Calculations on SrCa3Te2S2 (space group Cmmm) (-0.75% biaxial strain in the (001) plane) with r2SCAN meta-GGA yield a longest distance from Sr to its first shell of neighbours of 3.149 Å and a strain normal to the (001) plane of 0.454 %.